compound & space group & system & theory & surface energy [J/m²] \\
\hline
Ir1 Mn3 & No. 194 & (0001)-oriented surface, 6.1 Å thin film & MACE-MPA-0 (machine-learned potential) & 2.28 \\
HfZrO4 (hafnium zirconate) & No. 59 & (100)-oriented surface, 5.4 Å thin film & DFT (PBEsol) & 1.82 \\